Computed values

formula; symmetry; method; result
ScCoB2; Pnma; r²SCAN; "density 5.20 g/cm³; energy above competing phases 28 meV/atom; cohesive energy 5.95 eV/atom; states at Fermi level 0.21 per eV per atom"
ThSiH; #63; r2SCAN+rVV10; calculated band gap 0.00 eV
Rb2LiAlH6; #164; r2SCAN+rVV10; formation energy -0.38 eV/atom
RaCuSeF; #129; r2SCAN+rVV10; formation energy -2.19 eV/atom